First-principles data

Within harmonic transition-state theory on rev-vdW-DF2, the reaction Ru(CH3NC(CH2)NCH3)(Me-amd)(CO)2* → Ru(Me-amd)(CO)2* + CH3NC(CH2)NCH3* on Ru(10-11) (Me-amd: N,N'-dimethylacetamidinate) (remark: this method missed its lab check on barriers) is found to have a log10(k_f/s⁻¹) at 200 °C of 6.8, a log10(k_f/s⁻¹) at 300 °C of 8.0, a log10(k_f/s⁻¹) at 400 °C of 8.8 and a log10 k_b (s⁻¹ per site, unit coverages) at 300 °C of -1.2.

the reaction Mo(N(CH3)2)4* → Mo(N(CH3)2)3* + N(CH3)2* on Mo(110) precovered with 24.0 B per nm² (periodic surface cell of 1.75 square nanometres) was studied in harmonic transition-state theory on r2SCAN+rVV10//rev-vdW-DF2 (remark: the same calculation in rev-vdW-DF2 missed its lab check on clean surfaces' barriers; the saddle has no imaginary mode on a rigid slab; the surface itself rearranges; the search may have missed a lower arrangement of the layer; may be too fast, as any rise to the separated fragments isn't counted), where its log10(k_f/s⁻¹) at 200 °C equals 13.0, its log10(k_f/s⁻¹) at 300 °C equals 13.1, its log10(k_f/s⁻¹) at 400 °C equals 13.1 and its log10 γ at 300 °C, γ = reaction probability per gas-surface collision equals 0.0.